bare Cu(110), reaction Ru(tmm)(CO)3 → Ru(tmm)(CO)2* + CO* (Ru(tmm)(CO)3 = tricarbonyl(trimethylenemethane)ruthenium) at a full inhibitor layer of (dimethylamino)trimethylsilane (bound by SiMe3(NMe2) → SiC5H14N* + ½ H2; 1.9 per nm²), 1.08 nm² cell
functional: rev-vdW-DF2//r2SCAN+rVV10
remark: not checked against measurements
reaction energy from the separated reactants to the adsorbed products: 0.55 eV

clean TiN(100) surface, reaction C2H5O* → C2H4O + H* at a full inhibitor layer of ethanol (bound by EtOH → C2H5O* + ½ H2; 6.7 per nm²), 1.78 nm² supercell
functional: rev-vdW-DF2//r2SCAN+rVV10
remark: r2SCAN+rVV10 missed its lab check on layers' densities and losses; other bonds change too; the reference surface relaxed to a lower form
reaction energy ΔE, products in the adsorbed state: 1.43 eV
E_rxn, separated final state: 2.55 eV
product desorption energy: 1.12 eV

distorted cubic TaN(100), bare, reaction Hf(OiPr)4 → Hf(OiPr)3* + OiPr* (Hf(OiPr)4 = tetraisopropoxohafnium), 1.54 nm² supercell
functional: RPBE//r2SCAN+rVV10
remark: not checked against measurements; a structure isn't fully relaxed; its electronic state is in doubt; the ideal slab's distortion is peculiar to this cell
reaction energy from the separated reactants to the adsorbed products: -0.33 eV

amorphous MoO3 with 4.1 OH per nm² (a model of molybdenum's native oxide), reaction [C2H3O2]* + Ru(EtCp)2 → EtCp* + [C2H3O2]Ru(EtCp)* (Ru(EtCp)2 = bis(ethylcyclopentadienyl)ruthenium) at a full inhibitor layer of acetic acid (bound by AcOH + OH* → C2H3O2* + H2O; 4.1 per nm²), less one molecule per cell,, 1.46 nm² cell
functional: optB88-vdW//r2SCAN+rVV10
remark: not checked against measurements; a structure isn't fully relaxed; one patch of a glass that a learned potential made; the reference layer relaxed to a lower form
reaction energy from the separated reactants to the adsorbed products: 0.87 eV

amorphous SiO2 with 4.1 OH/nm², reaction O-[C3H9Si]* + Ni(dmap)2 → O-Ni(dmap)* + [C3H9Si]dmap (Ni(dmap)2 = bis(1-dimethylamino-2-propoxo)nickel) at a full inhibitor layer of (dimethylamino)trimethylsilane (bound by SiMe3(NMe2) + H* → SiC3H9* + C2H7N; 2.8 per nm²), 1.45 nm² supercell
functional: optB88-vdW//r2SCAN+rVV10
remark: not checked against measurements; one patch of a glass that a learned potential made; the slab has a lower form
reaction energy from the separated reactants to the adsorbed products: 1.13 eV
energy of the separated products relative to the separated reactants: 0.95 eV

wz-CoO(0001) with 5.7 bridging OH nm⁻², as a model of the native oxide on cobalt, reaction Ru(PhEt)(Et-chd) → Ru(PhEt)* + Et-chd (Ru(PhEt)(Et-chd) = (1-ethyl-1,4-cyclohexadiene)(ethylbenzene)ruthenium), 1.40 nm² supercell
functional: optB88-vdW//r2SCAN+rVV10
remark: not checked against measurements; this method nearly closes the oxide's gap
reaction energy from the separated reactants to the adsorbed products: -1.25 eV
energy of the separated products relative to the separated reactants: -0.38 eV
overall reaction energy, separated reactants to separated products (annealed surface): -0.30 eV
product desorption energy: 0.87 eV

(2×1)-reconstructed Si0.5Ge0.5(100) with each dimer atom capped by one H, reaction B2H6 → B2H5* + H* (opening one of the surface's Si-Ge bonds), 1.22 nm² supercell
functional: rev-vdW-DF2//r2SCAN+rVV10
remark: not checked against measurements; one random arrangement of the alloy
reaction energy from the separated reactants to the adsorbed products: 0.05 eV

bare CoSi2(111), ending in a Si-Co-Si trilayer, reaction [C6H6N]* + Ru(tmm)(CO)3 → [C6H6N]Ru(tmm)(CO)2* + CO (Ru(tmm)(CO)3 = tricarbonyl(trimethylenemethane)ruthenium) at a full inhibitor layer of aniline (bound by aniline → C6H6N* + H*; 3.6 per nm²), less one molecule per cell,, 1.10 nm² cell
functional: r2SCAN+rVV10
remark: not checked against measurements
reaction energy from the separated reactants to the adsorbed products: -0.39 eV
energy of the separated products relative to the separated reactants: 1.36 eV

Cu2O(100) with 5.6 bridging OH per nm² (a model of copper's native oxide), carrying the product of Mo(C6H6)2 → C12H11Mo* + H* (by C-H scission), reaction Mo(C6H6)(C6H5)* + H2 → Mo(C6H5)(H2)* + C6H6 (with the co-reactant's H-H bond parted), 1.43 nm² supercell
functional: HSE06-D3(BJ)//r2SCAN+rVV10
remark: not checked against measurements; the precursor's own reaction is doubtful
energy of the separated products relative to the separated reactants: 1.56 eV

amorphous Si3N4 surface with 4.3 NH2 nm⁻² and 4.3 NH nm⁻², reaction N-H* + NiCp2 → N-Ni(C5H5)* + CpH (NiCp2 = bis(cyclopentadienyl)nickel), 1.16 nm² supercell
functional: r2SCAN+rVV10
remark: not checked against measurements; its edge-sharing tetrahedra may be unusually reactive; one patch of a glass that a learned potential made; the slab has a lower form
reaction energy from the separated reactants to the adsorbed products: 0.01 eV
energy of the separated products relative to the separated reactants: 0.87 eV
overall reaction energy, separated reactants to separated products (annealed surface): 0.62 eV
product desorption energy: 0.86 eV

amorphous HfO2 with 6.7 OH/nm², reaction O-[C6H12BO2]* + Hf(NMe2)4 → O-Hf(NMe2)3* + [C6H12BO2]NMe2 (Hf(NMe2)4 = tetrakis(dimethylamido)hafnium) at a full inhibitor layer of pinacolborane (bound by HBpin + H* → BC6H12O2* + H2; 3.3 per nm²), less one molecule per cell,, 1.19 nm² supercell
functional: r2SCAN+rVV10
remark: not checked against measurements; one patch of a glass that a learned potential made
reaction energy from the separated reactants to the adsorbed products: -0.11 eV
energy of the separated products relative to the separated reactants: -0.14 eV

clean NiAl(110) surface, reaction BuSH → SH* + C4H9* (BuSH = butanethiol), 0.92 nm² supercell
functional: rev-vdW-DF2//r2SCAN+rVV10
remark: not checked against measurements
energy change from isolated reactants to adsorbed products, surface annealed: -0.98 eV

bare Ru(0001) slab, reaction Cu(hfac)2 → Cu(hfac)* + hfac* (Cu(hfac)2 = bis(hexafluoroacetylacetonato)copper) at a full inhibitor layer of aniline (bound by aniline → C6H6N* + ½ H2; 1.9 per nm²), less one molecule per cell,, 1.57 nm² supercell
functional: rev-vdW-DF2//r2SCAN+rVV10
remark: not checked against measurements
reaction energy from the separated reactants to the adsorbed products: -3.77 eV

2×1-reconstructed Si(100) with both atoms of each dimer terminated by one H apiece, reaction Si-H* + Hf(OiPr)4 → Si-OiPr* + HfH(OiPr)3 (Hf(OiPr)4 = tetraisopropoxohafnium), 2.36 nm² supercell
functional: rev-vdW-DF2//r2SCAN+rVV10
remark: not checked against measurements
reaction energy from the separated reactants to the adsorbed products: -0.36 eV
energy of the separated products relative to the separated reactants: 0.62 eV
product desorption energy: 0.99 eV

clean TiC(100) surface, reaction Ru(EtCp)2 → C14H17Ru* + H* (by C-H scission; Ru(EtCp)2 = bis(ethylcyclopentadienyl)ruthenium), 1.21 nm² supercell
functional: rev-vdW-DF2//r2SCAN+rVV10
remark: not checked against measurements
reaction energy from the separated reactants to the adsorbed products: -0.02 eV

bare Pt(111) slab, reaction MoO2(acac)2 → C10H13MoO6* + H* (by C-H scission; MoO2(acac)2 = bis(acetylacetonato)dioxomolybdenum), 1.67 nm² supercell
functional: optB88-vdW//r2SCAN+rVV10
remark: not checked against measurements; its electronic state is in doubt
reaction energy from the separated reactants to the adsorbed products: -2.04 eV